Computed values

[transition-state theory on r2SCAN+rVV10] clean Ru(0001) surface, HfCl4 adsorbed on a full inhibitor layer of 1,3-dimethylimidazol-2-ylidene (bound by IMe → C5H7N2* + ½ H2; 3.8 per nm²), 1.57 nm² periodic slab model (remark: not checked against measurements; with estimated vibrations): activation energy for molecular desorption from the Arrhenius equation at 250 °C = 0.40 eV, log10 of the prefactor of molecular desorption in s⁻¹ at 250 °C = 16.5, lg(k_des/s⁻¹), molecular desorption, T = 150 °C = 11.7, lg(k_des/s⁻¹), molecular desorption, T = 250 °C = 12.6
[optB88-vdW//rev-vdW-DF2] AlH2(CH2CHCH2)* dissociation into AlH2* and CH2CHCH2* on the Al/Ir-terminated IrAl(110) surface (remark: the same calculation in rev-vdW-DF2 missed its lab check; the barrier may be far too high, as the path may not begin at the reactant's lowest pose; an earlier saddle may be higher): ETS relative to the gas-phase reactant = -2.26 eV
[ωB97X-D3(BJ)] transition state of the gas-phase reaction Si(CH3)2(N(CH3)2)2 + Si(NH2)4 → Si(CH3)2(NH2)(N(CH3)2) + Si(NH2)3(N(CH3)2), singlet path, step 1 of 2; second reactant: a molecular model of an amino group; surface modeled: silicon nitride: r(Si–N) for the longer of the bonds formed in the reaction = 2.67 angstrom, MBO of the longer Si–N bond formed by the reaction = 0.11
[DFT (PBEsol)] interstitial N in a stack of monoclinic ZrO2(010) between TiN(001) electrodes, 2.0 Å from the electrode's outer plane at interface 1, 9.2×10¹³ per cm² (remark: one site in one model; the defect moves or rebonds away from this site; not checked against measurements): formation energy with the electron reservoir at the electrode Fermi level and N2 molecules as the atomic reservoir = -2.24 eV
[dielectric-dependent range-separated hybrid r2SCAN] Au_ad on free-standing ML 2H-WS2 at 4% tensile biaxial strain (remark: such values missed their lab check): (1+/0) charge transition level above the VBM = 0.54 eV, (1+/0) charge transition level below the CBM = 1.37 eV, absolute (+1/0) transition level (vacuum level = 0) = -5.63 eV
[r2SCAN ΔSCF] amorphous mixed oxide of indium, gallium and zinc in the atomic proportions 1:3:2, Zn atom (neighbours O at 2.02, 2.08, 2.19 and 2.40 Å; H at 1.58 Å; nearest metal Zn at 2.81 Å; 1.58 Å from the defect) at interstitial H (charge -1; as H on metal; nearest metals Zn at 1.6 Å, Ga at 2.2 Å, Zn at 2.7 Å, Ga at 2.9 Å and In at 3.0 Å) (remark: not checked against measurements; a learned potential made the glass; usually not the lowest form at this charge; without the cell's charged background, about 0.2 eV higher per unit of positive charge): ΔBE(Zn 2p) relative to the Zn mean in the defect-free film = -0.26 eV
[PBEsol ΔSCF on r2SCAN+rVV10 geometries] clean amorphous InGaZnO4, N atom (in H8NSi3; bonded to 3 Si, and to Zn of the surface) of reacted trisilylamine (split into H8NSi3 (on O and Zn) and H (on Ga)), adsorbed at a surface density of 0.86 × 10¹⁴ per cm² (remark: not checked against measurements; one small patch, and a learned potential made the glass; other products may be lower): N 1s core-level shift with respect to N bound to 3 Si atoms in gaseous SiH3(NSi2H6) = 0.63 eV
[DFT (PBEsol)] TiO2 in the rutile structure with Sn occupying 1 of the Ti sites in 8 formula units, fully relaxed (remark: not checked against measurements): energy with respect to 0.875 rutile TiO2 + 0.125 rutile SnO2 = 40.0 meV per formula unit